First-principles data

Compound  Space group  Functional  Result
tetragonal NH4InCl4  I41/a  HSE06+D3  calculated smallest valence-to-conduction band separation at the same k-point 5.20 eV; D_calc 2.48 g/cm³; formation energy with respect to competing phases -3 meV/atom
monoclinic Rb2MgGeBr6  P21  HSE06  calculated smallest valence-to-conduction band separation at the same k-point 3.24 eV